Calculated properties

cubic NbSrKSbO₆ [F4̄3m] by MACE-MPA-0 (machine-learned potential) => atomic volume 14.1 Å3/atom
monoclinic PdTa₂S₆ [C2/m] by PET-OMAD-S (machine-learned potential) (remark: doubtful: it includes the strain energy of another functional's geometry) => enthalpy of formation -0.91 eV per atom
trigonal Ni₂CoSi₆ [P3̄m1] by MACE-MPA-0 (machine-learned potential) => enthalpy of formation -0.41 eV per atom
orthorhombic SnO [Pmn2₁], +2.4% biaxial strain in the (010) plane by rVV10 => lowest optical-branch frequency at the BZ center (negative for an imaginary mode) 94.58 cm⁻¹